Compound, System, Method, Si–O distance to the leaving group [Å]
second intermediate in the aqueous cleavage of the Si-O bond of SiF3-OSi(OH)3 (a cluster model of SiO2) by water (helped by NH4⁺), "3 further explicit waters, etchant at 1 mol/L, associative path; at this point: adduct", B3LYP-D4/C-PCM, 1.653